Simulation summary

compound; symmetry; system; theory; remark; result
FrAsH; C2/m; -; OFR2; -; hole eff. mass (directional harmonic avg.) 0.642 m_e
I3RuY3; No. 11; Sc atom occupying an Y lattice site (12-fold site), 1 in 12; HSE06 hybrid DFT; -; calculated energy of the lowest unoccupied state relative to the highest occupied state 0.199 eV
Ba4S2Sb; No. 11; neutral interstitial H atom, 28-atom cell, from the pure elements; BEEF-vdW; doubtful: it includes the strain energy of another functional's geometry; E_form -1.20 eV
BaGe2Mn2; No. 139; -; SevenNet-0 (machine-learned potential); doubtful: it relaxed to a cell whose proportions differ from the given one's by over 8%; formation enthalpy -0.28 eV/atom
AgLaSeTe; No. 14; neutral Se antisite on the Te site, 32-atom cell, from the pure elements; r²SCAN+D4; -; E_form -0.33 eV
Hf2CuGa2; P4/mbm; -; PET-OMAD-S (machine-learned potential); without LO-TO splitting; ω_max(Γ) 253 cm⁻¹
GaNi2V; No. 139; (100)-oriented surface, 5.9 Å film; PET-OMat-S (machine-learned potential); -; surface energy 1.76 J/m²
CaPdCuGa2; I-4m2; (100) surface, 6.4 Å film; r²SCAN+SOC; -; calculated band gap 0.00 eV